First-principles data

K3Au5Pb (Imma) was studied in r2SCAN, where its calculated SOC-corrected band gap equals 0.00 eV.

YSnOSe2 (P4/nmm) was studied in HSE06, where its calculated SOC-corrected band gap equals 0.00 eV.

Within r2SCAN, Cr2Th3N6 (I4/mmm) is found to have a calculated SOC-corrected band gap of 0.00 eV.

Within r2SCAN+rVV10, CsRb2NpBr8 (P2/m) is found to have a calculated SOC-corrected band gap of 0.00 eV.

CdBiSb (P3m1) was studied in r2SCAN+rVV10, where its calculated SOC-corrected band gap equals 0.00 eV.

Y3Rh2Sn (P4/mmm) was studied in r2SCAN, where its calculated SOC-corrected band gap equals 0.00 eV.

PdCuAgAu (P4mm) was studied in r2SCAN, where its calculated SOC-corrected band gap equals 0.00 eV.

La2RuOsP2O2 (P-4m2) was studied in HSE06, where its calculated SOC-corrected band gap equals 0.00 eV.

C32H16CuF12N8Sb2 (P-1) was studied in r2SCAN+rVV10, where its calculated SOC-corrected band gap equals 0.00 eV.

Ca2InSbP (P21/m) was studied in HSE06, where its calculated SOC-corrected band gap equals 0.00 eV.

HfZr2Sb3 (Cmcm) was studied in r2SCAN, where its calculated SOC-corrected band gap equals 0.00 eV.

Within r2SCAN, CoIr2 (Cmcm) is found to have a calculated SOC-corrected band gap of 0.00 eV.

Within HSE06, Ba10CuZn4W5O30 (C2/m) is found to have a calculated SOC-corrected band gap of 3.43 eV.

LaPdCuSb2 (P4/nmm) was studied in r2SCAN, where its calculated SOC-corrected band gap equals 0.00 eV.

Ba6Bi6O17 (Immm) was studied in r2SCAN, where its calculated SOC-corrected band gap equals 0.00 eV.

Within HSE06, Bi3GeS6 (Cmc21) is found to have a calculated SOC-corrected band gap of 0.00 eV.